DFT results

formula & space group & case & functional & calculated band gap [eV] \\
\hline
InAl$_{2}$P$_{3}$ & P3m1, #156 & uniaxial [1$\bar{1}$00] strain of +2% & GW (G0W0@PBE) & 1.81 \\